otherwise hydrogen-covered, 2×1-reconstructed (001) surface of silicon, reaction GeH3C4H9(g) → GeH2C4H9* + H* (dissociative adsorption) at the two atoms of one dimer (bare Si and bare Si), periodic cell with a 2.36 nm² cross section by transition-state theory on HSE06-D3(BJ)//r2SCAN+rVV10 (remark: r2SCAN+rVV10 missed its lab check on barriers) => lg(k/s⁻¹) for passage over the barrier from the adsorbed state at 400 °C 10.6, lg(k/s⁻¹) for passage over the barrier from the adsorbed state at 600 °C 11.0, lg(k/s⁻¹) for passage over the barrier from the adsorbed state at 800 °C 11.2, lg(k/s⁻¹) for passage over the barrier from the adsorbed state at 1000 °C 11.4
otherwise clean Si(001)-2×1 with rebonded SB steps, reaction CH3* + H* → CH4(g) (recombinative desorption) at the two atoms of the upper terrace's last dimer (Ge-CH3 and Ge-H), 4.73 nm² cell by transition-state theory on rev-vdW-DF2//r2SCAN+rVV10 (remark: r2SCAN+rVV10 missed its lab check on barriers; a higher saddle may lie on the way; other bonds change too; the steps were kept buckled, though a level form with spins is lower in some methods; the surface rearranged as it relaxed) => log₁₀ of the first-order rate constant for barrier crossing at 400 °C, in s⁻¹ -0.8, log₁₀ of the first-order rate constant for barrier crossing at 600 °C, in s⁻¹ 2.6, log₁₀ of the first-order rate constant for barrier crossing at 800 °C, in s⁻¹ 4.6, log₁₀ of the first-order rate constant for barrier crossing at 1000 °C, in s⁻¹ 6.1
α-cristobalite SiO₂(101) surface with a single-silanol density of 4.9 nm⁻², reaction Hf-O-H* + SiH3(NiPr2) → Hf-O-SiH3* + HNiPr2 (next cycle's ligand exchange; following O-H* + HfCl4 → O-HfCl3* + HCl and then O-HfCl3* + H2O → O-HfCl2(OH)* + HCl and then O-HfCl2(OH)* + H2O → O-HfCl(OH)2* + HCl and then O-HfCl(OH)2* + H2O → O-Hf(OH)3* + HCl; the grafted Hf is bonded to one O and one OH of the surface), 1.63 nm² slab cell by transition-state theory on rev-vdW-DF2//r2SCAN+rVV10 (remark: r2SCAN+rVV10 missed its lab check on barriers) => common logarithm of the rate constant in s⁻¹ for the adsorbed reactant to cross the barrier at 100 °C 8.4, common logarithm of the rate constant in s⁻¹ for the adsorbed reactant to cross the barrier at 200 °C 9.1, common logarithm of the rate constant in s⁻¹ for the adsorbed reactant to cross the barrier at 300 °C 9.6, common logarithm of the rate constant in s⁻¹ for the adsorbed reactant to cross the barrier at 400 °C 9.9